Computed values

beryllium–oxygen neutral-atom pair in isolation, lowest-energy electronic state found | scalar-relativistic r²SCAN | highest occupied orbital energy (0.05 Å apart): -4.54 eV | highest occupied orbital energy (0.07 Å apart): -4.41 eV | highest occupied orbital energy (0.1 Å apart): -4.13 eV | highest occupied orbital energy (0.125 Å apart): -3.82 eV | highest occupied orbital energy (0.15 Å apart): -3.57 eV | highest occupied orbital energy (0.2 Å apart): -3.13 eV
platinum–mercury neutral-atom pair in isolation, lowest-energy electronic state found | scalar-relativistic r²SCAN | highest occupied orbital energy (0.45 Å apart): -3.32 eV | highest occupied orbital energy (0.5 Å apart): -3.91 eV | highest occupied orbital energy (0.6 Å apart): -5.80 eV | highest occupied orbital energy (0.7 Å apart): -6.46 eV | highest occupied orbital energy (0.8 Å apart): -6.59 eV | highest occupied orbital energy (0.9 Å apart): -6.87 eV